First-principles data

| Crystal | Space group | Case | Theory | Remark | Result |
|---|---|---|---|---|---|
| Ag2CaTe2 | P-3m1 | - | DFT-LDA | doubtful | mean electronic relative permittivity 10.34; long-wavelength refractive index (mean over directions) 3.216 |
| Mg2Sc3AlO8 | R-3m | - | GGA-PBEsol | - | mean electronic relative permittivity 3.837; mean lattice thermal conductivity at 300 K 18.77 W/(m K); lattice thermal conductivity across the c axis at 300 K 19.23 W/(m K); lattice thermal conductivity along the c axis at 300 K 17.85 W/(m K); mean lattice thermal conductivity at 300 K with a single isotope of each element 18.87 W/(m K); long-wavelength refractive index (mean over directions) 1.959 |
| In5Br3I2 | C2/m | - | GGA-PBEsol | doubtful | mean electronic relative permittivity 7.726; long-wavelength refractive index (mean over directions) 2.780 |
| SnMg2GeN4 | Pmn21 | -0.5% uniaxial strain parallel to [100] | r2SCAN+D3(BJ)-ATM | - | mean electronic relative permittivity 5.107; long-wavelength refractive index (mean over directions) 2.260 |
| Ca4Si2Se7S | Pm | under biaxial strain of -0.8% in the (100) plane | r2SCAN+D4 | - | mean electronic relative permittivity 5.407; long-wavelength refractive index (mean over directions) 2.325 |
| Ag2ICl | P4/mmm | - | r2SCAN+D3(BJ) | - | mean electronic relative permittivity 5.518; long-wavelength refractive index (mean over directions) 2.349 |
| Ga3AlP2As2 | P3m1 | +0.8% uniaxial strain along [1-100] | r2SCAN+D3(BJ)-ATM | - | mean electronic relative permittivity 9.519; long-wavelength refractive index (mean over directions) 3.085 |
| Bi4O7 | P-1 | under biaxial strain of +3% in the (100) plane | r2SCAN+D4 | - | mean electronic relative permittivity 5.938; long-wavelength refractive index (mean over directions) 2.437 |
| TlCaSeCl | R3m | - | r2SCAN meta-GGA | - | mean electronic relative permittivity 4.724; long-wavelength refractive index (mean over directions) 2.174; birefringence (extraordinary less ordinary index) -0.131 |
| CdMgSi2As4 | I-4 | - | GGA-PBEsol | doubtful | mean electronic relative permittivity 11.81; long-wavelength refractive index (mean over directions) 3.436 |
| zinc-blende BeS | F-43m | P = 3 GPa | r2SCAN meta-GGA | - | mean electronic relative permittivity 4.988; long-wavelength refractive index (mean over directions) 2.233; birefringence (extraordinary less ordinary index) 0.000 |
| BeHgS2 | Pmn21 | - | GGA-PBEsol | doubtful | mean electronic relative permittivity 7.564; long-wavelength refractive index (mean over directions) 2.750 |
| Al2NP | Pmc21 | - | GGA-PBEsol | doubtful | mean electronic relative permittivity 7.858; long-wavelength refractive index (mean over directions) 2.803 |
| BiVO5 | C2/c | under biaxial strain of +1.5% in the (001) plane | GGA-PBEsol | doubtful | mean electronic relative permittivity 5.101; long-wavelength refractive index (mean over directions) 2.259 |
| AuAsO4 | I-4 | - | HLE16 | - | mean electronic relative permittivity 5.085; long-wavelength refractive index (mean over directions) 2.255; birefringence (extraordinary less ordinary index) -0.699 |
| Ca2KRbSb2 | P4mm | - | r2SCAN meta-GGA | - | mean electronic relative permittivity 5.431; long-wavelength refractive index (mean over directions) 2.330 |
| Sr6Te2S3Se | C2 | - | r2SCAN+D4 | - | mean electronic relative permittivity 4.745; long-wavelength refractive index (mean over directions) 2.178 |
| Cd4MgSSe4 | Imm2 | - | GGA-PBEsol | doubtful | mean electronic relative permittivity 6.905; long-wavelength refractive index (mean over directions) 2.628 |
| CdZnP4 | Pc | strained +4.5% in shear between [010] and [001] | r2SCAN+D4 | - | mean electronic relative permittivity 8.998; long-wavelength refractive index (mean over directions) 3.000 |
| Sc2PbTiO6 | R3 | +3.6% biaxial strain in the (0001) plane, other dimensions held | SOGGA | - | mean electronic relative permittivity 6.182; long-wavelength refractive index (mean over directions) 2.486; birefringence (extraordinary less ordinary index) -0.134 |
| ZnBeTe2 | P-4m2 | - | GGA-PBEsol | - | mean electronic relative permittivity 8.237; long-wavelength refractive index (mean over directions) 2.870; birefringence (extraordinary less ordinary index) 0.014 |
| HfZnS2O | Cc | - | r2SCAN meta-GGA | - | mean electronic relative permittivity 7.009; long-wavelength refractive index (mean over directions) 2.647 |
| K2ZrCl2I4 | C2/m | - | HLE16 | - | mean electronic relative permittivity 3.169; long-wavelength refractive index (mean over directions) 1.780 |
| SnCs2Cl3Br | I4mm | - | GGA-PBEsol | doubtful: two programs disagree under PBEsol | mean electronic relative permittivity 4.083; long-wavelength refractive index (mean over directions) 2.021 |